Simulation summary

* Si, substitutional sulfur atom complexed with a substitutional antimony atom, charge 0, C3v symmetry, atom: the defect's S, with 3 Si as neighbours: RPBE at r²SCAN's lattice single-atom (Einstein) wavenumber (stiffest axis, with all other atoms held, 64-site cell) 257 cm-1